Calculated properties

crystal & case & method & remark & result \\
\hline
(100)-cut slab of B1-MgO (Fm-3m) with 7 cationic layers and vacuum on both sides & bare 3×3 supercell of 79 Å² with 1 Sr substituting for Mg, dopants at mid-film & LDA on r²SCAN+rVV10 geometries & not checked against measurements & solution energy (taking up rock-salt SrO and giving off rock-salt MgO) 2.436 eV per Sr; absolute value of the change in the vacuum potential jump on dopant incorporation 0.00 eV \\
substrate-free Hf$_{0.5}$Zr$_{0.5}$O$_2$ film with a thickness of 6 cation layers, cut parallel to the (010) plane of the polar Pca21 crystal & polar axis c, Hf and Zr in alternate planes, 2×1 cell, bare, doped with 1 Sr for Hf and 1 O vacancy per 53 Å² cell, dopants in the second cation layer & r²SCAN on r²SCAN+rVV10 geometries & not checked against measurements & E$_{sol}$ (from rock-salt SrO, releasing m-HfO$_2$) 0.063 eV per Sr; Δ(E$_{vac}$,near − E$_{vac}$,far) on doping (faces near to and far from the dopants) -0.76 eV \\
substrate-free ZrO$_2$ film with a thickness of 6 cation layers, cut parallel to the (010) plane of the polar Pca21 crystal & polar axis along c, 2×1 supercell, clean surfaces, 1 Sr substituting for Zr in the second cation layer, 1 O vacancy, both per 54 Å² supercell & r²SCAN on r²SCAN+rVV10 geometries & not checked against measurements & E$_{sol}$ (from rock-salt SrO, releasing m-ZrO$_2$) -0.060 eV per Sr; Δ(E$_{vac}$,near − E$_{vac}$,far) on doping (faces near to and far from the dopants) -0.81 eV \\